Computed values

| Compound | Space group | Case | Functional | Result |
|---|---|---|---|---|
| trigonal Ca3HfMn2O9 | P-3m1, No. 164 | on the lattice of Sr3HfMn2O9 | PBEsol+U | maximum atom-resolved spin moment 2.920 Bohr magnetons |
| tetragonal AlSc5Zn4 | P4/mmm, No. 123 | - | HSE06 | formation energy per atom -0.43 eV per atom |
| cubic CrCs2F6Rb | Fm-3m, No. 225 | - | MS-B86bl | maximum atom-resolved spin moment 2.868 Bohr magnetons |
| orthorhombic Al3InP4 | Amm2, No. 38 | +2% biaxial strain in the (100) plane, other dimensions held | GW (G0W0@LDA) | theoretical E_gap 2.01 eV |